ZrNbSe4, two-dimensional crystal by r²SCAN -> lattice parameter a 3.643 angstrom, cell length b 6.349 angstrom, geometric thickness (center to center of the outermost atoms) 3.236 angstrom
Mg4La2PtCu (Amm2), cobalt substituting for copper (Co_Cu), 1/4 substitution by r²SCAN -> lattice parameter a 8.244 angstrom, cell length b 4.367 angstrom, lattice constant c 10.35 angstrom, doped-site bond distance d_avg, averaged over the 9 nearest neighbours 2.865 angstrom, lattice volume change on a per-atom basis -0.576 %
LaPd7As2 (I4/mmm) by r²SCAN -> lattice parameter a 4.170 angstrom, lattice constant c 20.23 angstrom, ρ 9.755 g/cm^3, average distance from each atom to its closest neighbor 2.610 angstrom, smallest interatomic separation 2.514 angstrom
ScCrAs2 (R-3m) by PBEsol -> lattice parameter a 3.757 angstrom, lattice constant c 17.23 angstrom, ρ 5.836 g/cm^3, average distance from each atom to its closest neighbor 2.562 angstrom, smallest interatomic separation 2.518 angstrom
NbSi (P213), V substituting for Nb, 1 in 16 by r²SCAN -> lattice parameter a 5.025 angstrom, doped-site bond distance d_avg, averaged over the 13 nearest neighbours 2.829 angstrom, lattice volume change on a per-atom basis -1.115 %
ZrNbSi2As2 (P4mm) by r²SCAN -> lattice parameter a 3.551 angstrom, lattice constant c 8.146 angstrom
Cd5ZnS3Se3 (R3), antimony substituting for selenium (Sb_Se) (site 3 of 3), 1/12 substitution by r²SCAN -> lattice parameter a 7.240 angstrom, lattice constant c 20.75 angstrom, doped-site bond distance d_avg, averaged over the 4 nearest neighbours 2.731 angstrom, lattice volume change on a per-atom basis 0.821 %
Zr3Co2PtAl3 (P-62m) by r²SCAN -> lattice parameter a 6.951 angstrom, lattice constant c 3.519 angstrom, ρ 7.528 g/cm^3, average distance from each atom to its closest neighbor 2.615 angstrom, smallest interatomic separation 2.534 angstrom
Sn5Te6 (C2/m), P substituting for Te (site 1 of 3), 1 in 18 by rVV10 -> lattice parameter a 7.632 angstrom, cell length b 4.411 angstrom, lattice constant c 21.75 angstrom, doped-site bond distance d_avg, averaged over the 6 nearest neighbours 3.006 angstrom, lattice volume change on a per-atom basis -2.069 %
BaBF5 (Pmn2_1) by HSE06 -> lattice parameter a 5.006 angstrom, cell length b 8.607 angstrom, lattice constant c 4.529 angstrom
CaRh2GaGe (I4mm) by r²SCAN -> lattice parameter a 4.190 angstrom, lattice constant c 10.24 angstrom
Ta7NbN4 (P3m1), B substituting for N (site 4 of 4), 1 in 16 by r²SCAN -> lattice parameter a 3.090 angstrom, lattice constant c 19.54 angstrom, doped-site bond distance d_avg, averaged over the 6 nearest neighbours 2.191 angstrom, lattice volume change on a per-atom basis 0.473 %
Nb5BSi3 (P63/mcm), Ga substituting for B, 1 in 4 by r²SCAN -> lattice parameter a 7.679 angstrom, lattice constant c 5.301 angstrom, doped-site bond distance d_avg, averaged over the 6 nearest neighbours 2.500 angstrom, lattice volume change on a per-atom basis 1.885 %
ordered CuBS0.5Se1.5 (C2), silver substituting for copper (Ag_Cu), 1/8 substitution by r²SCAN -> lattice parameter a 10.73 angstrom, cell length b 5.326 angstrom, lattice constant c 5.217 angstrom, doped-site bond distance d_avg, averaged over the 4 nearest neighbours 2.492 angstrom, lattice volume change on a per-atom basis 1.836 %
TiVO4 (Pmc2_1) by HSE06 -> lattice parameter a 3.684 angstrom, cell length b 8.908 angstrom, lattice constant c 5.849 angstrom, ρ 2.817 g/cm^3, average distance from each atom to its closest neighbor 1.769 angstrom, smallest interatomic separation 1.644 angstrom
ordered Hf0.75Ti0.25SSe, two-dimensional crystal by r²SCAN -> lattice parameter a 3.667 angstrom, cell length b 12.66 angstrom, geometric thickness (center to center of the outermost atoms) 3.299 angstrom